Sr3SnHfTiO9 (No. 38) | r²SCAN (remark: doubtful: it includes the strain energy of another functional's geometry) | energy of mixing from Sr3SnTi2O9 and Sr3SnHf2O9 in the Cmmm structure: 3.308 meV/atom